1. the fcc Cu(111) / hcp Ru(0001) junction, the lowest in energy of 3 small samples, listed from the bottom up, matched at 13:12 surface cells, strained by up to 1.4%, each crystal's close-packed rows turned from the last one's by 16°, with about 50% of the atoms exchanged at random between the two interfacial planes: r2SCAN meta-GGA (remark: the mixing is imposed, and needn't be stable) net Bader charge per unit area of the lower Cu 1.2 e/nm², electrons lost per unit area by the upper Ru (Bader analysis, negative if gained) -1.2 e/nm²